First-principles data

At the PBEsol level, the B(O) defect in bixbyite indium oxide in Ia-3 (charge state +5, B relaxed off-center, resembling an interstitial–vacancy pair) shows an on-site spring constant k_min of boron in the most compliant direction of 25.9 eV/Å², an on-site force constant of B along the intermediate principal axis of 29.1 eV/Å² and an on-site force constant of B along the stiffest direction of 32.6 eV/Å².